Computed values

With HSE06 on r²SCAN geometries, we obtain for an O atom (bonded to 2 In and 1 Zn; 3.49 Å from the defect) at interstitial H (charge -1; as a hydroxyl; nearest metals In at 2.7 Å, In at 2.8 Å, Ga at 3.2 Å, In at 3.5 Å and Zn at 3.5 Å) in amorphous InGaZnO₄ generated with a cooling rate of 270 K/ps (remark: such values missed their lab check; a learned potential made the glass; it may ionize in a larger cell; metals trap two of the electrons, and in HSE06 such forms are almost never as stable as charge +1) an electric quadrupole coupling constant C_Q of the O-17 nucleus of -5.46 MHz.